Simulation summary

Within r2SCAN-L, a neutral N interstitial in Ru4Ir (space group R-3m) (35-atom cell, Ru-rich) (remark: doubtful: it includes the strain energy of another functional's geometry) is found to have a formation energy of 0.73 eV.